First-principles data

Task: estimate the PBEsol on HSE06 geometries result for Sr<sub>Hf</sub>-Sr<sub>Hf</sub> in ZrHfO<sub>4</sub> (#7) (polar orthorhombic phase, Hf and Zr in alternate (001) planes, charge -1, spin 1/2, about C1 symmetry, nucleus: Hf with 7 O at 2.04 to 2.28 Å, 3.11 Å from the atom with the most spin) (remark: this charge is never the stable one).
Answer: N↑ − N↓ in the atom's Voronoi cell -0.004 electrons

Q: What does DFT-HSE06 give for Mg<sub>B</sub>-Mg<sub>B</sub> in BN (#216) (lowest-energy structure taken separately for each charge) (remark: not checked against measurements)?
A: The lowest eigenvalue of the elastic dipole tensor in charge state 0 (positive for lattice expansion) is 38.1 eV, the middle principal value of the elastic dipole tensor P<sub>ij</sub> at q = 0 (positive = expands the crystal) is 53.1 eV and the P<sub>1</sub> in the 0 charge state (elastic dipole principal values ordered P<sub>1</sub> ≥ P<sub>2</sub> ≥ P<sub>3</sub>, positive for dilatation of the crystal) is 58.6 eV.

Q: What does HSE06//r2SCAN+rVV10 give for the removal of one surface atom as SiBr2(g) on initially clean Si(111)-(2×2) adatom–rest-atom surface after adsorption of 1.3 Br atoms per nm² (A = 1.53 nm² per surface cell) (remark: not checked against measurements; an upper bound)?
A: The energy cost of removal at the easiest site found, with any ligands abstracted from the surface is 4.04 eV.

Task: estimate the RPBE on r2SCAN geometries result for an extra Hf atom in amorphous Cu50Ta50 (relaxed from the largest voids, mean over sites) (remark: not checked against measurements; a learned potential made the glass).
Answer: solution energy with respect to elemental bulk Hf 0.42 eV

Task: estimate the DFT-r2SCAN result for an O atom (bonded to 3 Ga; 3.91 Å from the defect) at interstitial H (charge -1; as a hydroxyl; nearest metals Ga at 2.4 Å, Ga at 2.4 Å, Ga at 2.5 Å, Ga at 3.0 Å and Ga at 3.2 Å) in Ga<sub>2</sub>O<sub>3</sub> with an amorphous structure (remark: such values missed their lab check; a learned potential made the glass; metals trap two of the electrons).
Answer: oxygen-17 quadrupolar coupling C_Q 5.34 MHz and η (EFG) 0.47

Task: estimate the DFT-r2SCAN result for H<sub>i</sub>-C<sub>As</sub> in zinc-blende AlAs (charge -2, C2v symmetry, local vibrational mode: the 11th highest of 14, mostly of atoms other than the defect's H and C, in a phonon gap).
Answer: KE(Al)/KE(mode) for Al at 1.98 Å from defect C (higher ratio of 2 such atoms) 0.30, KE(Al)/KE(mode) for Al at 1.98 Å from defect C (lower ratio of 2 such atoms) 0.27, KE(Al)/KE(mode) for Al at 1.79 Å from defect H (higher ratio of 2 such atoms) 0.08, KE(Al)/KE(mode) for Al at 1.79 Å from defect H (lower ratio of 2 such atoms) 0.07, mode kinetic energy fraction on the larger contributor of 2 nearby As atoms 0.04 and mode kinetic energy fraction on the smaller contributor of 2 nearby As atoms 0.03

Task: estimate the DFT-r2SCAN result for H<sub>i</sub>-Na<sub>Cd</sub> in zinc-blende CdTe (#216) (net charge 0 e) (remark: such values missed their lab check, which had only other elements).
Answer: Te 3d binding-energy shift from the defect-free crystal in the initial-state approximation (average of 3 atoms 2.8 Å from the defect center) -0.45 eV, initial-state ΔBE(Te 3d) vs. defect-free crystal (single atom at r = 3.3 Å from defect center) 0.62 eV, Cd 3d binding-energy shift from the defect-free crystal in the initial-state approximation (average of 3 atoms 4.5 Å from the defect center) 0.01 eV, Cd 3d binding-energy shift from the defect-free crystal in the initial-state approximation (average of 2 atoms 4.7 Å from the defect center) -0.10 eV, Cd 3d binding-energy shift from the defect-free crystal in the initial-state approximation (average of 3 atoms 4.9 Å from the defect center) 0.12 eV and Te 3d binding-energy shift from the defect-free crystal in the initial-state approximation (average of 3 atoms 5.1 Å from the defect center) 0.00 eV

Q: What does r2SCAN+rVV10 give for the reaction O-H* + O-Sb(OEt)2* → (O)2Sb(OEt)* + EtOH (later ligand exchange; following O-H* + Sb(OEt)3 → O-Sb(OEt)2* + EtOH; the grafted Sb is bonded to one O of the surface) on amorphous SiO2 with 4.1 OH per nm² (1.45 nm² cell) (remark: one patch of a glass that a learned potential made)?
A: The bond distance of the new Sb-O bond in the product state is 2.00 Å.